Calculated properties

We ran MS2 on trigonal CaMn2As2 (P-3m1) (+1% biaxial strain in the (0001) plane) (remark: not the ground state; doubtful: the run may have ended in a false, metastable or unconverged electronic or spin state) and found that its magnetic moment is 0.82 μB/atom.
We ran r2SCAN+rVV10 on 2H-SnS2 (P-3m1) and found that its volume is 23.1 Å³/atom.
When hexagonal Sc6RuP2 (P-62m) is calculated with GGA-PBEsol, the formation energy is -0.87 eV/atom.
We ran HSE on trigonal K2GeSnBi2 (P3m1) (remark: doubtful: the gap is so narrow that the bands may be crossed or inverted) and found that its calculated smallest direct gap is 0.329 eV.